Simulation summary

* wurtzite GaN with 4.17% B on the cation sublattice, (0001) film, equibiaxial strain +1%, one SQS realization (Ga$_{46}$B$_2$N$_{48}$), single polarization domain: r2SCAN+rVV10 (remark: not checked against measurements) piezoelectric tensor component e$_{33}$ 0.86 C/m², piezoelectric tensor component e$_{31}$ -0.32 C/m², piezoelectric tensor component e$_{15}$ -0.22 C/m², e$_{31}$,eff of a substrate-clamped thin film -0.53 C/m²